First-principles data

Ga4As3P (P-43m) by GFN1-xTB (tight binding) -> GH 32.41 GPa, Young's modulus (Voigt–Reuss–Hill average) 82.52 GPa, elastic stiffness constant C11 91.38 GPa, elastic stiffness constant C12 45.27 GPa, elastic stiffness constant C44 40.71 GPa, VRH Poisson's ratio 0.273
TiSnS₄, atomically thin sheet by AM05 (remark: doubtful) -> work function Φ 6.2 eV